- Ga4In2As3NSb2 (#1): HSE (remark: doubtful: it includes the strain energy of another functional's geometry) excess enthalpy over a mechanical mixture of Cm InGa2As2Sb and Cm InGa2N2Sb 15.48 meV/atom